Calculated properties

We ran r²SCAN ΔSCF on r²SCAN+rVV10 geometries on a surface Hf atom (bonded to 4 O, and to 2 F of the adsorbate; 0.8 Å below the adsorbate-free surface's top heavy atom) beside reacted BF3 (split into BF2 (on Hf and O) and F (on Hf)) on bare, unpassivated (001) surface of the monoclinic polymorph of HfO₂ (at a coverage of 0.95/nm²) (remark: its lab check passed, but had no case like this; the surface is metastable, as it has a lower form; other products may be lower; less sure for a transition metal in a compound) and found that its Hf 4f7/2 core-level shift with respect to the substrate line is 0.28 eV, its Hf 4f7/2 initial-state shift vs. the substrate line is -0.09 eV and its ΔBE_final(Hf 4f7/2) vs. substrate peak is 0.37 eV.